Calculated properties

Formula; Case; Theory; Remark; IR intensity per cell with the field normal to the surface [km/mol]
otherwise H-covered Si(001)-2×1; band of the antisymmetric deformation of SiH3 bonded to Ge (2 modes per cell) at the reacting site after the step SiH4(g) → SiH3* + H* (at the two atoms of one dimer (bare Si and bare Ge)), 2.4 nm² cell; rev-vdW-DF2; "not checked against measurements; the product may have lower forms"; 3.3